DFT results

| formula | functional | remark | result |
|---|---|---|---|
| LaGa₀.₂₅Y₀.₇₅O₃/SrHfO₃ heterostructure grown on BaHf₀.₂₅Ti₀.₇₅O₃(001) | a dielectric-dependent hybrid with spin–orbit coupling | - | valence-band edge of the first layer above that of the second layer 0.466 eV; calculated bandgap of the first layer 6.407 eV; calculated bandgap of the second layer 6.378 eV |
| crystalline CuRu/a-Al₂O₃ stack, interfacial oxygen 7 nm⁻² | r²SCAN | a learned potential made the glass | Φm,vac (separated metal slab) 5.923 eV; unrelaxed work of adhesion 2.062 J m⁻² |